Simulation summary

| Crystal | System | Theory | Remark | Result |
|---|---|---|---|---|
| nitrogen-doped polar orthorhombic Hf0.5Zr0.5O2 (space group Pca2_1), N on 3.12% of anion sites, compensating V_O on 1.56% of O sites | (001) film with εxx = εyy = +2% in the film plane, one quasirandom Hf16Zr16O61N2 supercell, monodomain, index 1 for the long axis, index 3 for the polarization direction relative to fluorite | DFT (LDA) | not checked against measurements | piezoelectric modulus e33 -1.79 C/m2; piezoelectric modulus e31 -1.91 C/m2; piezoelectric modulus e32 -1.52 C/m2; piezoelectric modulus e15 -0.36 C/m2; piezoelectric modulus e24 0.57 C/m2 |
| nitrogen-doped polar orthorhombic HfO2 (space group Pca2_1), N on 3.12% of anion sites, compensating V_O on 1.56% of O sites | monodomain (111) film under -2% biaxial epitaxial strain, Hf32O61N2 cell, long axis along 1, polarization (relative to fluorite) along 3 | r²SCAN+rVV10 | not checked against measurements | piezoelectric modulus e33 -1.39 C/m2; piezoelectric modulus e31 -1.02 C/m2; piezoelectric modulus e32 -1.37 C/m2; piezoelectric modulus e15 -0.08 C/m2; piezoelectric modulus e24 0.68 C/m2 |
| Sc-substituted wurtzite GaN (33.3% cation-site substitution) | (0001) film, biaxial strain ε = -1%, one Ga32Sc16N48 quasirandom cell, no domain walls | DFT (r2SCAN) | not checked against measurements | piezoelectric modulus e33 1.31 C/m2; piezoelectric modulus e31 -0.56 C/m2; piezoelectric modulus e15 -0.30 C/m2; e31,f -1.20 C/m2 |
| polar orthorhombic (Pca21) Hf0.5Zr0.5O2 with La on 6.25% of the cation sites and compensating vacancies on 1.56% of the O sites | (001) film at -1% biaxial strain, one quasi-random Hf15Zr15La2O63 cell, single domain, axis 1 the long one and 3 along the polarization as counted from fluorite | r²SCAN+rVV10 | not checked against measurements | piezoelectric modulus e33 -1.25 C/m2; piezoelectric modulus e31 -1.22 C/m2; piezoelectric modulus e32 -1.75 C/m2; piezoelectric modulus e15 -0.16 C/m2; piezoelectric modulus e24 0.70 C/m2 |
| wurtzite AlN co-doped with Ga (4.17% of cation sites) and Y (4.17% of cation sites) | zero pressure, one Al44Ga2Y2N48 SQS, single-domain state | DFT-PBEsol | not checked against measurements | piezoelectric modulus e33 1.62 C/m2; piezoelectric modulus e31 -0.65 C/m2; piezoelectric modulus e15 -0.37 C/m2; e31,f -1.19 C/m2 |
| ZrO2 (polar orthorhombic, No. 29) doped with Gd and Nb on 12.5% and 12.5% of the cation sites respectively | zero stress, single Zr24Gd4Nb4O64 SQS, single domain, axis 1 ∥ long axis, axis 3 ∥ P (fluorite reference) | DFT (r2SCAN) | not checked against measurements | piezoelectric modulus e33 -2.72 C/m2; piezoelectric modulus e31 -3.63 C/m2; piezoelectric modulus e32 -2.90 C/m2; piezoelectric modulus e15 -0.47 C/m2; piezoelectric modulus e24 0.84 C/m2 |
| wurtzite AlN co-doped with Be (25% of cation sites) and Si (25% of cation sites) | zero pressure, one Al24Be12Si12N48 SQS, single-domain state | DFT (r2SCAN) | not checked against measurements | piezoelectric modulus e33 1.03 C/m2; piezoelectric modulus e31 -0.30 C/m2; piezoelectric modulus e15 -0.13 C/m2; e31,f -0.55 C/m2 |
| wurtzite Al0.75Sc0.25N with Hf on 4.17% of the cation sites and C on 4.17% of the anion sites | stress-free, one quasi-random Al34Sc12Hf2C2N46 cell, single domain | DFT (LDA) | not checked against measurements | piezoelectric modulus e33 2.84 C/m2; piezoelectric modulus e31 -0.84 C/m2; piezoelectric modulus e15 -0.25 C/m2; e31,f -2.73 C/m2 |